Calculated properties

Compound & Space group & Functional & Energy relative to the P-31c order [meV/atom] \\
\hline
YGeTaO6 & P-31m & r2SCAN meta-GGA & 18.64 \\